First-principles data

α-Al2O3 (space group R-3c), interstitial W, charge 0, atom: Al with 6 O at 1.82 to 2.21 Å and 1 W at 2.24 Å, 2.2 Å from the defect; r2SCAN ΔSCF (remark: such values missed their lab check, which had only other elements); core-level Al 2p binding-energy shift (relative to the perfect crystal) -1.17 eV; initial-state part of the Al 2p shift (relative to the perfect crystal) -0.43 eV; final-state (screening) part of the Al 2p shift (relative to the perfect crystal) -0.74 eV